DFT results

compound; space group; method; result
RbBeAs; P-6m2; PET-OMAD-S (machine-learned potential); enthalpy of formation -0.35 eV/atom
Ir2Pt; I4/mmm; OFR2; "D(E) averaged from about 0.2 eV below to about 0.2 eV above EF 1.232 states/eV per atom; ⟨vF⟩ 4.810 10⁵ m/s"